Calculated properties

monoclinic Ag3In3Te5Se [Cm, No. 8]; HSE06; N(E) within ~0.4 eV of EF: 0.290 states/eV per atom; alloy formation enthalpy from the R-3m parent compounds AgInSe2 and AgInTe2: 5.794 meV/atom
monoclinic Rb2LiAgThO4 [Cm, No. 8]; mTASK; calculated E_gap: 4.1 eV